First-principles data

near-interface oxygen vacancy in a-SiO2/a-InGaZnO4, structural model 2, 4.2 Å deep in the a-InGaZnO4 layer measured from interface 1, bonded to 3 Ga by HSE06 hybrid DFT (remark: one site in one model; this method missed its lab check) => isotropic part of the 69Ga hyperfine tensor at the atom with the largest spin, charge state +1 1796.9 MHz
amorphous In-Ga-Zn oxide (In:Ga:Zn = 1:1:4), O atom (bonded to 1 In, 1 Ga and 1 Zn; 2.38 Å from the defect) at an O vacancy (charge 0; the missing O was bonded to 1 In, 1 Ga and 1 Zn; nearest metals Ga at 1.4 Å, Zn at 1.5 Å, In at 2.8 Å, Ga at 3.3 Å and Zn at 3.5 Å) by r2SCAN meta-GGA (remark: such values missed their lab check; a learned potential made the glass) => ¹⁷O C_Q 3.52 MHz, electric-field-gradient (EFG) asymmetry η 0.77
Al at the coincidence interface of Rh(111) with Ti-terminated TiN(111), one solute atom per 1.00 nm², matched at 16:13 surface cells, rotated by 13.9°, TiN strained by -0.4% and -0.4% by RPBE (remark: the same calculation in r2SCAN missed its lab check; an idealized interface, with no sites tried inside the TiN; the conductor would break within itself first) => effect of solute on work of separation, per solute atom, Rice-Wang (positive = cohesion-enhancing, negative = embrittling), Rh-side fracture surface carrying the solute -0.21 eV
a Ge dangling bond (backed by two Ge and one O) near the interface of GeO2 on Ge(001), 0.9 Å into the Ge from interface 1, total charge +1, reaction: Ge-H + H on an anion → bare Ge + H2 by HSE06 + transition-state theory with a kT/h prefactor (remark: one path at one site in one model; the reactants have a lower arrangement; not checked against measurements) => decadic logarithm of the forward rate constant in 1/s, corrected for zero-point energy, at 125 °C 3.3, decadic logarithm of the forward rate constant in 1/s, corrected for zero-point energy, at 400 °C 7.4
gaseous TaCl4(NHtBu), name: (tert-butylamido)tetrachlorotantalum by PBE0-D3(BJ)//ωB97X-D3(BJ) (remark: not checked against measurements; the ion is at best metastable) => adiabatic IE 8.49 eV
gas-phase dissociation MoCl3(PMe3) → MoCl3 + PMe3 by ωB97M-V//ωB97X-D3(BJ) (remark: not checked against measurements; a ground state's spin is unsure) => BDE(0 K) 1.44 eV
one Cs atom on free-standing monolayer 1H-MoS2 with a vacancy of one Mo and three of its S neighbours (cut from the upper face), at the transition state for passing through by r2SCAN+rVV10 => distortion energy of the sheet 3.23 eV
beta-Ga2O3 (No. 12), Cr at the Ga position, charge +2, spin 1/2, on the Ga site with 4 O at a mean 1.84 Å, about Cs symmetry, nucleus: Ga with 6 O at 1.91 to 2.14 Å, 3.4 Å from the atom with the most spin, mean of 2 alike by DD-PBE0 on HSE06 geometries => nuclear quadrupole coupling constant (NQCC) of gallium-69 24.3 MHz, atomic spin population (Voronoi partitioning) 0.001 electrons
clean Ge(100) p(2×2) with asymmetric dimers, etch step (*Ge)2(*GeF)GeF → (*Ge)2GeF2 + *Ge (F moving from its neighbour; once the site has reacted with 1 F2), surface unit cell of 1.28 nm² by r2SCAN+rVV10 => new Ge–F bond length in the product 1.74 Å
gaseous SiBr3⁻, singlet, anion of: tribromosilyl radical by ωB97X-D3(BJ) => Si–Br distance (center to ligand) 2.357 Å, Br–Si–Br angle 97 deg
TiN(001)/amorphous HfO2/TiN(001) with an excess of 5.2 O atoms nm⁻², interstitial O (1.8 Å into the amorphous HfO2 from the electrode's outer plane; nearest its centre are O at 0.0 Å, Ti at 1.8 Å and Hf at 2.2 Å) in a stack by PBEsol on r2SCAN geometries (remark: atoms' shifts narrowly missed their lab check; one small model of the interface; the stack has a lower, rebuilt form; includes a wider rearrangement of the stack; atoms move off their sites) => defect-induced initial-state Ti 2p core-level shift for one atom 1.8 Å from the defect center -0.06 eV, defect-induced ΔE_B(Hf 4f) (initial state, averaged over 2 atoms 2.2 Å from the defect center) -0.17 eV, defect-induced initial-state O 1s core-level shift for one atom 2.4 Å from the defect center 0.02 eV, defect-induced initial-state O 1s core-level shift for one atom 2.6 Å from the defect center -0.06 eV, defect-induced initial-state N 1s binding-energy shift for one atom 2.8 Å from the defect center (lower-valued of 2 site types at that distance) -0.11 eV, initial-state N 1s core-level shift (CLS) in binding energy due to the defect for a single atom at 2.8 Å from its centre (higher in value of 2 inequivalent sites there) -0.04 eV
wurtzite AlN (No. 186), H interstitial complexed with the N self-interstitial, net charge 0 e by r2SCAN meta-GGA => mean QTAIM charge q(N) of 2 atoms 3.2 Å from the centre of the defect -2.39 e, QTAIM charge of a single N atom 3.8 Å away from the defect centre -2.40 e, QTAIM charge of a single N atom 4.3 Å away from the defect centre -2.39 e, QTAIM charge of a single N atom 4.4 Å away from the defect centre -2.41 e
diamond cubic Si (No. 227), substitutional Au impurity complexed with a H interstitial, charge +1, spin 1/2, about C1 symmetry, nucleus: Si with 4 Si at 2.34 to 2.36 Å, 6.05 Å from the atom with the most spin by PBEsol on HSE06 geometries (remark: the isotropic part lacks core polarization) => isotropic ²⁹Si hyperfine parameter A_iso -13.2 MHz, anisotropic HF interaction constant b for ²⁹Si (defined by A∥ = a + 2b) -4.26 MHz
Σ25 (534)[11-2] symmetric tilt grain boundary in CsCl-type RhAl by r2SCAN meta-GGA (remark: not checked against measurements) => work of separation 3.16 J m-2
zinc-blende InP (No. 216), H at the P position, charge state +2, off-center H, free-carrier scattering neglected by PBEsol (partly with r2SCAN force constants) + T-matrix and Boltzmann transport (remark: the same calculation in r2SCAN missed its lab check on dopants that give free carriers; the defect's scattering is probably a little low) => lattice heat conductivity for 1 × 10¹⁷ defects per cubic centimetre at 300 K 49.8 W m⁻¹ K⁻¹, κ_L at 300 K with 1 × 10¹⁸ defects/cm³ 42.9 W m⁻¹ K⁻¹, phonon thermal conductivity at 300 K and a defect density of 1 × 10¹⁹ cm⁻³ 27.5 W m⁻¹ K⁻¹, phononic thermal conductivity at 300 K with 1 × 10²⁰ defects per cubic centimeter 12.8 W m⁻¹ K⁻¹, κ_ph (T = 300 K, n_def = 1 × 10²¹ cm⁻³) 4.74 W m⁻¹ K⁻¹
HfO2 with the monoclinic P21/c structure, Al acceptors on 6.25% of the cation sublattice, O-site vacancies (1.56%) providing charge compensation, in-plane cell vectors of the polar phase's (001) plane scaled by +2% biaxial strain, own orientation of lowest energy, one special quasi-random Hf30Al2O63 cell by DFT-LDA (remark: not checked against measurements) => ΔE relative to the polar Pca2_1 film -77.0 meV per formula unit
amorphous Ta2O5 with 4.7 OH per nm², reaction O-H* + RuCp2 → O-Ru(C5H5)* + CpH (RuCp2 = bis(cyclopentadienyl)ruthenium), 1.27 nm² cell by r2SCAN+rVV10 (remark: this method missed its lab check on barriers; one patch of a glass that a learned potential made; the slab has a lower form) => E_a from the adsorbed state 1.44 eV, apparent barrier (transition state vs. separated reactants) 0.29 eV
clean molybdenum (110) surface, MoCl5 adsorbed on a full inhibitor layer of methanesulfonic acid (bound by MeSO3H → CH3SO3* + ½ H2; 5.9 per nm²), 1.54 nm² surface unit cell by optB88-vdW//r2SCAN+rVV10 (remark: not checked against measurements; the adsorbed precursor is ionized, so this holds only at about one per cell) => E_ads of the molecule (negative = bound) -1.39 eV
bare W(110), surface W atom (bonded to 10 W, and to Si and I of the adsorbate; 0.1 Å above the adsorbate-free surface's top heavy atom; one of 2 alike) beside reacted SiH2I2 (split into SiH2 (on W) and 2 × I (on W)), coverage 0.88 per nm² by PBEsol ΔSCF on r2SCAN+rVV10 geometries (remark: its lab check passed, but had no case like this; other products may be lower) => BE(W 4f7/2) relative to the Fermi edge with single-line experimental calibration 31.26 eV, W 4f7/2 CLS relative to the substrate component -0.13 eV
the aqueous half-reaction [RuOF3(OH)(H2O)] + 2 H⁺ + 2 e⁻ ⇌ [RuF3(OH)(H2O)2] by r2SCAN-D4/SMD//B3LYP-D4 with 12 explicit outer waters (remark: the method's mean absolute error on like measurements is 0.30 V; a closed shell was kept, though an open one is lower) => standard electrode potential vs SHE 1.35 V
F substituting for one Si atom at a depth of 5.4 Å in Sc-terminated ScSi(010), axes c < a < b, F relaxes off the site by r2SCAN+rVV10 on rescaled rev-vdW-DF2 geometries (remark: the same calculation in rev-vdW-DF2 missed its lab check on pure metals) => incorporation energy of F in place of Si (F supplied by gaseous HF minus ½ H2, displaced atom going to crystalline Si) 0.17 eV
the gas-phase dissociative electron attachment e⁻ + RuHCl → RuH⁻ + Cl by PBE0-D3(BJ)//ωB97X-D3(BJ) (remark: not checked against measurements; a ground state's spin is unsure) => 0 K thermochemical threshold energy 2.89 eV
β-Si3N4(0001) surface with 6.0 OH groups and 6.0 NH groups per nm², etch step (*N)2(*NH)Si(OH) + HF(g) + HF(g) → (*N)2SiF(OH)···*NH2 + HF(g) (HF adding across the Si-N back bond (to *NH), with a second HF as the proton's relay), 1.50 nm² supercell by r2SCAN+rVV10 (remark: this method missed its lab check on barriers; a higher saddle may lie on the way; the surface is metastable, as it has a lower form) => energy barrier from the adsorbed reactants to the transition state 0.93 eV, E(TS) − E(separated reactants) -0.35 eV, backward barrier from a reaction intermediate 0.67 eV, overall activation barrier including desorption (largest uphill energy difference from any state to a later one) 1.63 eV
P2O5-SiO2 glass with an atomic ratio Si:P of 8:1 (model composition Si32P4O74), reaction P=O + HF → P(F)-OH of one molecule with one P=O bond, at one 1.45 Å bond picked for a low product, with the attacked P bonded to 4 O, and the double bond's O to 1 P by rev-vdW-DF2 on r2SCAN+rVV10 geometries (remark: barely checked against measurements; the glass is a bond-switching model; probably about 0.2 eV too low, to judge by coupled cluster on molecules) => saddle-point energy (isolated molecule + pristine glass taken as zero) 0.40 eV, ΔE‡ relative to the molecule's lowest minimum beside the bond 0.95 eV